1. wilhelmkleinite (ZnFe₂As₂O₁₀H₂): a test of r2SCAN+U's magnetic order (no splitting calculated) HSE06 mean altermagnetic band splitting 0.000 eV
2. β-ZrNBr: G0W0 with the Bethe-Salpeter equation (from r2SCAN) lowest direct excitonic transition energy from G₀W₀ and the Bethe–Salpeter equation 2.73 eV, calculated exciton binding energy included in the optical gap 0.36 eV
3. Ga₂Pd₃Ba (P6/mmm, no. 191): DFT-r2SCAN D_calc 8.56 g/cc, energy above the convex hull of competing phases -69 meV per atom, cohesive energy 4.11 eV atom⁻¹, DOS at EF 0.22 per eV per atom
4. YLiRb₂F₆ (Fm3̄m, no. 225): DFT-HSE06 magnetic moment 0.00 μ_B/atom
5. NaLiGeS3 (P21): r2SCAN+rVV10 magnetic moment 0.00 μ_B/atom
6. InHg₂CuSe₄ (I4̄2m, no. 121): DFT-r2SCAN magnetic moment 0.00 μ_B/atom
7. Ni₆Re₆LiB₆ (R3̄m, no. 166), spin-restricted: DFT-r2SCAN D_calc 11.48 g/cc, cohesive energy 5.92 eV atom⁻¹, DOS at EF 0.534 per eV per atom
8. Y2Fe2Ni15 (R-3m): DFT-PBE magnetic moment 0.63 μ_B/atom